PET-MAD-S 1.6 (machine-learned potential) predicts that the (110) surface of cubic BaF2 (Fm-3m) (8.7 Å film) has a surface energy of 0.52 J/m². Measurements on BaF2 (Fm-3m) find a surface energy of 0.28 J/m² (experimental).

MACE-MPA-0 (machine-learned potential) gives Al substituting for Ge in YZrGe (I4/mmm) (1 in 10) a substitution energy of 1.37 eV.

HSE06 gives Si substituting for C (site 1 of 4) in Ta5Ti2C7 (R-3m) (14.3% Si) a density of states within about 0.4 eV of the Fermi level of 0.284 states/eV per atom.

r2SCAN gives the (11-20) surface of RbScTe2 (R-3m) (6.4 Å film) a surface energy of 0.43 J/m².

r²SCAN+D3(BJ)-ATM gives a neutral Pt monovacancy (10-fold site) in HfPtAl (P-62c, No. 190) (36-atom cell) a density of states within about 0.4 eV of the Fermi level of 0.392 states/eV per atom.

r²SCAN+rVV10 gives a neutral Y monovacancy (site 1 of 2) in Y3VPd12 (P4/mmm, No. 123) (32-atom cell) a density of states within about 0.4 eV of the Fermi level of 0.688 states/eV per atom.

WC predicts that CaCu2S2 (P-3m1) has a computed smallest direct gap of 0.981 eV.

PBEsol predicts that a (110) surface slab of MnFeAl2 (about 8 Å thick) has a lattice constant a of 4.061 Å, a lattice constant b of 5.834 Å, a mean distance to the nearest neighbour of 2.469 Å and a height between the outermost atoms of 6.593 Å.

HSE06 gives ordered BeMg0.5Zn2.5S4 (Amm2, No. 38) a volume of 18.6 Å³ per atom.

r2SCAN gives substitutional Ga on the Ge site (site 4 of 9) in SnGe9Si2 (Cm, No. 8) (1 in 27) a computed gap between filled and empty levels of 0.000 eV.

HSE06 predicts that substitutional S on the O site (6-fold site) in lithium orthoantimonate (Li3SbO4) (P2/c, No. 13) (12.5% S) has a computed widest gap near the Fermi level of 3.627 eV and a computed gap between filled and empty levels of 3.627 eV.

r²SCAN+D3(BJ) gives a nanosheet of InSbO3 (R-3, No. 148) (2 layers) a computed band gap of 3.57 eV.

r²SCAN+SOC predicts that Hf2Nb2TaTi3C8 (P1, No. 1) (remark: doubtful: it includes the strain energy of another functional's geometry) has an energy of mixing from HfNbTi2C4 and HfNbTa2C4 in the C2/m structure of -13.62 meV/atom.

PBEsol predicts that Ti5Mn4Cu (P4/mmm, No. 123) has a bulk modulus of 175 GPa.

HISS predicts that the (010) surface plane of Ag2MnCr2S6 (C2/m, No. 12) (10.2 Å film) has a net magnetic moment of 0.82 μB per atom.

r2SCAN gives substitutional Mg on the Nb site in A15 niobium-germanium (8.33% Mg) a density of states within about 0.4 eV of the Fermi level of 0.775 states/eV per atom.

MACE-MPA-0 (machine-learned potential) predicts that the (100) surface plane of Au2PdSn (I-4m2, No. 119) (4.1 Å film) has a surface energy of 0.75 J/m².

HSE06 gives a neutral O monovacancy in CaLu2O4 (Fd-3m, No. 227) (28-atom cell) a computed widest gap near the Fermi level of 3.182 eV and a computed gap between filled and empty levels of 2.150 eV.

r²SCAN+D3(BJ)-ATM gives the (010) surface plane of ordered Ge0.5Si0.5O2 (Cmmm, No. 65) (9.2 Å film) an ionization potential of 7.86 eV.

PBEsol+DMFT predicts that the (001) surface plane of Pd8InGa2 (Immm, No. 71) (12.1 Å film) has a computed band gap of 0.00 eV.

PBEsol predicts that substitutional Te on the I site in a sheet of InPbClI2 (8.33% Te) has a height between the outermost atoms of 6.025 Å, a mean distance from the doped site to its 3 nearest neighbours of 3.058 Å and a change in area per atom of -0.357 %.

r²SCANh predicts that substitutional Ti on the Bi site (next to 6 Te) in Bi2Sb4Se3Te6 (P3m1, No. 156) (1 in 6) has a net spin moment of the cell of 1 μB and a largest spin moment on one atom of 0.958 μB.

r2SCAN predicts that the (11-20) surface plane of ordered Cd0.8Zn0.2S0.2Te0.8 (R3m, No. 160) (8.9 Å film) has a surface energy of 0.24 J/m².

HSE06 predicts that Bi substituting for In in antiperovskite La3InO (Pm-3m) (1 in 8) (remark: doubtful) has a density of states within about 0.4 eV of the Fermi level of 0.622 states/eV per atom.

SG4 predicts that the (101) surface plane of Rb2NiBr4Cl2 (I4/mmm, No. 139) (11.6 Å film) has an ionization potential of 5.71 eV.

HSE06 gives Ca2Ga3Al (Cm) a density of states within about 0.2 eV of the Fermi level of 0.252 states/eV per atom.

PBEsol predicts that substitutional Li on the Mg site (site 1 of 2) in ordered Ba2.5Sr0.5Mg2 (P4/mmm, No. 123) (1 in 16) has a substitution energy of 0.20 eV.

SevenNet-0 (machine-learned potential) gives ordered Mg0.4Cd0.6Se0.3S0.1Te0.6 (C2, No. 5) a transverse speed of sound in a polycrystal of 1.583 km/s and an elastic Debye temperature of 166.4 K.

mBEEF predicts that substitutional Sb on the Te site (site 3 of 4) in NbMo2Se2Te4 (P3m1, No. 156) (1 in 16) (remark: doubtful: the cells may differ in a second way, such as a distortion that only some of them made, so their differences needn't come from the stated change) has a density of states within about 0.4 eV of the Fermi level of 0.528 states/eV per atom.

PBEsol predicts that Pd4PtTe (C2/m, No. 12) has a formation energy of -0.17 eV per atom.

HSE06 gives BaAu2O2 (I4_1/amd, No. 141) a computed widest gap near the Fermi level of 2.664 eV and a computed gap between filled and empty levels of 2.664 eV.

r2SCAN predicts that the (11-20) surface plane of Ni2SnSb (P-6m2, No. 187) (9.8 Å film) has a computed band gap of 0.00 eV.